Computed values

Q: What does DD-RSH-CAM give for interstitial N (Nᵢ) in BiSbTe₃ (P2/m, #10) (ordered alloy) (remark: this charge state isn't settled)?
A: The distance from the N atom to its nearest neighbour, Te (charge -1) is 2.05 Å.